Computed values

a mean-field microkinetic model on rev-vdW-DF2 (worse than guessing on published processes) predicts that [RhCl(PF3)2]2 + CH3OH thermal ALD of Rh on an Rh(211) substrate (doses: 10 Pa for 2 s then 100 Pa for 10 s, with 5 s purges) (remark: this model missed its lab check; every site acts as a step edge in the model; by-products leave only because the model's crowding weakens their binding; unlimited, CVD-like growth from an endless supply of gas, with solid C favoured) has a net Rh loading per cycle at T = 400 °C of 17 atoms/nm².